DFT results

Crystal & Space group & System & Method & Principal ¹³C hyperfine value (smallest in size) [MHz] & Principal ¹³C hyperfine value (middle in size) [MHz] & Principal ¹³C hyperfine value (largest in size) [MHz] & Core-polarization part of the isotropic ¹³C hyperfine coupling [MHz] \\
\hline
3C-SiC & F-43m & Mn on Si's site, 3C polytype, charge -2, spin 5/2, about Td symmetry, nucleus: C with 3 Si at 1.82 Å and 1 Mn at 2.06 Å, 2.06 Å from the atom with the most spin, mean of 4 alike & DFT-HSE06 & -4.75 & -7.96 & -7.96 & 0.08 \\
cubic diamond (carbon) & - & Cr$_{\mathrm{C}}$ center, charge -1, spin 1/2, about D2d symmetry, nucleus: C with 4 C at 1.50 to 1.56 Å, 2.56 Å from the atom with the most spin, mean of 4 alike & DFT-HSE06 & 27.7 & 28.0 & 34.0 & -1.04 \\